Formula	Case	Method	Remark	P<sub>min</sub> (q = 0), lowest principal value of the elastic dipole tensor P<sub>ij</sub> (P > 0 for expansion) [eV]	Intermediate eigenvalue of the elastic dipole tensor in charge state 0 (positive for lattice expansion) [eV]	Elastic dipole tensor, max. principal value (q = 0, > 0 for expansion) [eV]
3C-carborundum	Al<sub>Si</sub>–P<sub>Si</sub>, most stable geometry for each charge state	r2SCAN meta-GGA	not checked against measurements	0.9	1.3	1.9